(111) surface of BaF2, reaction Ba* + 2 F* + SiCl4(g) → Ba vacancy + BaFCl(g) + SiFCl3(g) at a top Ba atom (originally bonded to 7 F), A = 1.48 nm² per surface cell / r2SCAN+rVV10 (remark: this method missed its lab check on which materials etch) / overall reaction energy per atom removed: 5.16 eV
molybdenum (space group Im-3m, no. 229), substitutional-interstitial Cl-N pair (Cl on the Mo site), 108-atom host supercell, defects separated by 2.41 Å, no host atom adjacent to both, 5 molybdenum atoms next to the nitrogen / r2SCAN meta-GGA (remark: not checked against measurements; the interaction reaches far, so further shells and periodic images may matter) / binding energy (positive if they attract): 1.306 eV
aqueous oxidation of the Si-P bond of SiH2(OH)-PH2 (a cluster model of phosphorus-doped silicon) by H2O2 with F⁻, extra explicit H2O: 3, etchant: 1 M and preassociated, oxidation: multistep / ωB97M-V/C-PCM//B3LYP-D4 (remark: this method missed its lab check) / Gibbs energy barrier at 25 °C (largest rise from the reactants or any minimum reached first): 75.3 kJ/mol / log10 of the Eyring rate per bond in s⁻¹ (25 °C, 1 mol/L of preassociated etchant): -0.4
indium gallium zinc oxide (space group P2/m, no. 10), magnesium substituting for zinc complexed with nitrogen substituting for oxygen, cations ordered, O site, first shell of 2 Ga + 2 Zn with mean distance 2.03 Å, m_tot = 1 μB at q = +2 and 0 μB at q = +1, metastable (not lowest-energy) state at q = +2 / HISS + one-dimensional multiphonon theory with HSE06 coupling (remark: one charge is never the lowest (negative U); the pair isn't bound at some charges; other routes probably dominate; depends on where the coupling is taken; such values missed their lab check badly, and real capture can be far faster) / direct multiphonon capture cross-section at 300 K (electron capture at charge +2): 5.5e-16 cm²
single P atom on free-standing monolayer 1H-MoS2 with two S vacancies, one per face, as close together as possible / transition-state theory on r2SCAN+rVV10 (remark: not checked against measurements; bonds of the sheet break open; only between two bound sites, not for getting free; leaving the opening costs more; rough, by a factor of ten or more; no tunnelling) / log10 of the rate of crossing the barrier through the sheet in s⁻¹ (from where it lands, 25 °C): -22.8 / log10 of the prefactor for crossing the barrier through the sheet in s⁻¹ (from where it lands, 25 °C): 12.7 / log10 of the rate of crossing the barrier through the sheet in s⁻¹ (from where it lands, 400 °C): -3.0 / log10 of the prefactor for crossing the barrier through the sheet in s⁻¹ (from where it lands, 400 °C): 12.7
amorphous In-Ga oxide (In:Ga = 3:1), In atom (bonded to 5 O; to 4 O without the defect; 3.62 Å from the defect) at interstitial H (charge -1; as H on metal; nearest metals Ga at 1.6 Å, In at 2.3 Å, In at 3.0 Å, Ga at 3.4 Å and In at 3.5 Å) / r2SCAN meta-GGA (remark: not checked against measurements; a learned potential made the glass; usually not the lowest form at this charge; includes a lasting rearrangement of the glass; without the cell's charged background, about 0.2 eV higher per unit of positive charge; with the core hole its sign may differ) / initial-state In 1s binding-energy shift (relative to its element's mean in the defect-free film): -0.20 eV / initial-state In 1s binding-energy shift (relative to the same atom without the defect): -0.39 eV
amorphous Ga-Zn oxide (Ga:Zn = 1:2), Zn atom (bonded to 5 O at 1.98 to 2.26 Å), defect-free, quenched sample 4 / r2SCAN with semicore states (remark: such values missed their lab check; a learned potential made the glass) / quadrupole coupling C_Q of ⁶⁷Zn: 11.6 MHz
amorphous Ga-Zn oxide (Ga:Zn = 5:1), O atom (bonded to 3 Ga; 3.68 Å from the defect) at interstitial H (charge -1; as a hydroxyl; nearest metals Ga at 2.5 Å, Ga at 2.8 Å, Ga at 2.8 Å, Ga at 2.8 Å and Zn at 3.2 Å) / r2SCAN meta-GGA (remark: such values missed their lab check; a learned potential made the glass; metals trap two of the electrons) / quadrupole coupling C_Q of ¹⁷O: -4.85 MHz / field-gradient asymmetry η: 0.87
additional tin atom in the amorphous La2O3 matrix, defect charge 0, energetically preferred site of each cell, arithmetic mean over cells / DD-PBE0 on r2SCAN geometries (remark: not checked against measurements; a learned potential made the glass; the glass settled further in some cells; this method may prefer other sites) / solution energy (against a free Sn atom): -1.39 eV
bare Rh(111), ordered monolayer of the alkyne C20H38 (R-C≡CH → RCC* + ½ H2, R = octadecyl), 4.02 molecules per nm², 1 per cell / BEEF-vdW on rev-vdW-DF2 geometries (remark: not checked against measurements) / reaction energy per molecule (from the uncoated surface and the gas, negative if favourable): -2.63 eV / work function of the uncoated surface: 5.35 eV
2H-tungsten(IV) sulfide (space group P63/mmc, no. 194), chlorine substituting for sulfur complexed with hydrogen in an interstitial position, 2H polytype, at the measured lattice, charge -1, Cs symmetry, local vibrational mode: the 4th highest of 5, mostly of atoms other than the defect's H, in a phonon gap / r2SCAN meta-GGA (remark: its lab check passed, but had no case like this) / harmonic wavenumber: 263 cm-1 / harmonic wavenumber (³⁷Cl in place of ³⁵Cl at a Cl 2.06 Å from the defect's H): 257 cm-1
amorphous oxide of In and Zn in the atomic ratio 1:2, Zn atom (bonded to 3 O; to 4 O without the defect; 1.84 Å from the defect) at an O vacancy with one H 2.5 Å away (charge -1; as H on metal; the missing O was bonded to 1 In and 3 Zn; the metals nearest to the vacant site are In at 1.6 Å, Zn at 1.8 Å, Zn at 1.8 Å, Zn at 2.1 Å and In at 3.4 Å) / HSE06 on r2SCAN geometries (remark: such values missed their lab check; a learned potential made the glass; it may ionize in a larger cell; metals trap two of the electrons, and in HSE06 such forms are almost never as stable as charge +1) / quadrupole coupling C_Q of ⁶⁷Zn: -13.6 MHz
C on Si's site with added F near the interface of nitrided SiO2 on the polar faces of 4H-SiC, interface 1, nitrided SiO2 against the Si face ((0001)) of 4H-SiC, 0.7 Å into the 4H-SiC / HISS (remark: one site in one model; not checked against measurements) / binding energy (positive if bound) relative to a free F atom (Fermi level at the CBM of 4H-SiC): 6.37 eV
O vacancy near the Al2O3/In-terminated InP(001) interface, 0.7 Å into the amorphous Al2O3 from interface 2, the lower cation-terminated (001) face of InP against Al2O3, at a site bonded to 2 Al + 1 In / r2SCAN meta-GGA (remark: one site in one model; shallow levels aren't counted) / stable charge across the gap of InP: 0.00 e
ruthenium (0001) (clean starting surface, added chlorine coverage 4.0 nm⁻²), recoil ejection of RuCl from the surface, kick along the outward normal to the group fragment of 1 Ru and 1 Cl as a whole with ligands that it shared with its neighbours, which has 9 Ru-Ru and 2 Cl-Ru bonds to the surface and whose Ru lies 1.95 Å below the highest atom, 0.76 nm² cell at 0 K / PBEsol on r2SCAN geometries (remark: the same calculation in r2SCAN missed its lab check on differences between elements' cohesive energies) / frozen-atom removal energy (to take neutral fragment of 1 Ru and 1 Cl far away with every atom frozen): 10.38 eV
a parallel bilayer of H-WTe2 on PtS2 in AbC BcB stacking, sites lettered from the bottom, anions in capitals, strained to a common lattice / HSE06-D3(BJ) on r2SCAN+rVV10 geometries (remark: not checked against measurements) / electrostatic potential step (vacuum above minus below): 205.9 mV
AlCpCl adsorbed on Al-terminated NiAl(100) / rev-vdW-DF2 (remark: this method missed its lab check; an adsorbate's ring lies on the surface, and has nearly left its metal) / formation energy (against Al(s), CH4(g), HCl(g) and H2(g)): 2.23 eV
initially bare W(110), after adsorbing 14.2 Br per nm², reaction Br(g) → Br(surface), 0.85 nm² cell / RPBE//r2SCAN+rVV10 (remark: r2SCAN+rVV10 missed its lab check; a rebuilt layer, which a real surface needn't reach) / mean reaction energy (from zero up to this coverage): -2.07 eV
fluorinated β-Ga2O3(010), with 11.6 F per nm², reaction Ga(CF3COO)2* + F* → Ga vacancy + GaF(CF3COO)2(g) at a top Ga atom (originally bonded to 3 F and 2 O), 1.37 nm² cell / RPBE//r2SCAN+rVV10 (remark: not checked against measurements; the surface is metastable, as it has a lower form) / desorption energy of the etch product: 2.06 eV
zirconium(IV) silicate (space group I41/amd, no. 141), zirconium-site vacancy, net magnetization 1 μB (q = -1), 0 μB (q = -2) / DD-r2SCAN (remark: one charge is never the lowest (negative U); such values missed their lab check) / relaxation energy (charge -1, from the geometry of charge -2): 1.45 eV / Huang Rhys factor (charge -1, from the geometry of charge -2): 29 / effective phonon energy (charge -1, along the -1/-2 configuration coordinate): 44 meV / relaxation energy (charge -2, from the geometry of charge -1): 1.63 eV / Huang Rhys factor (charge -2, from the geometry of charge -1): 28 / effective phonon energy (charge -2, along the -1/-2 configuration coordinate): 53 meV
freestanding (110)-oriented rutile TiO2 (P42/mnm) film 6 cation layers thick, bare 2×1 supercell of 38 Å² with 2 Lu substituting for Ti and 1 O vacancy, dopants in cation layer 2 from the surface / LDA on r2SCAN+rVV10 geometries (remark: the same calculation in r2SCAN+rVV10 missed its lab check) / segregation energy from the film's middle (negative if favorable): -0.376 eV per Lu
vacancy-compensated Y-doped Hf0.75Zr0.25O2 (monoclinic, P21/c) with 12.5% Y on cation sites and 3.12% vacancies on O sites, unstressed, disorder represented by a single Hf21Zr7Y4O62 quasirandom cell / r2SCAN+rVV10 / shortest edge of the pseudocubic cell: 5.151 Å / middle edge of the pseudocubic cell: 5.206 Å / longest edge of the pseudocubic cell: 5.305 Å
osmium (space group P63/mmc, no. 194), isolated 0.65 nm thick (0001) slab, slab of 3 atomic layers, ordered F adlayer (7.7 atoms/nm²) on the top surface, 300 K, transport along [11-20], projected onto atomic spheres / r2SCAN meta-GGA / share of the ballistic conductance (on the adsorbed F): 2.7 % / share of the ballistic conductance (layer 1 from the top): 43.4 % / share of the ballistic conductance (layer 2 from the top): 15.3 % / share of the ballistic conductance (layer 3 from the top): 38.6 %
amorphous SiO2 slab bearing 4.1 OH per square nanometer of surface, band of the bend of OH bonded to Si (the 2nd highest in wavenumber of 3 such; one mode per cell) at the reacting site before the step O-H* + SiMe3(NC4H8) → O-SiMe2(NC4H8)* + CH4, A_cell = 1.5 nm² / rev-vdW-DF2 (remark: such values missed their lab check in r2SCAN+rVV10; one small patch, and a learned potential made the glass) / harmonic wavenumber: 911 cm-1